| compound | symmetry | case | theory | net magnetic moment μ [μ_B/atom] |
|---|---|---|---|---|
| ZnCdCu$_2$F$_8$ | I422 | - | DFT-r2SCAN | 0.17 |
| Co$_3$NiB$_2$ | Fmm2 | - | DFT-PBE | 0.45 |
| TiVO$_4$ | Cmmm | (010) facet, 9.8 Å film | BLYP | 0.17 |
| Cr$_2$Cl$_3$Br$_3$ | - | two-dimensional crystal | MS2 | 0.75 |
| tetragonal diiron arsenide | P4/nmm | (100) facet, 5.5 Å film | DFT (LDA) | 1.56 |
| MgFeClI$_3$ | - | two-dimensional crystal | DFT-r2SCAN | 0.67 |
| orthorhombic MnCoSi | Pnma | (100) facet, 11.4 Å film | DFT-PBE | 1.30 |
| HfMnGe | P$\bar{6}$2m | - | DFT-PBEsol | 0.69 |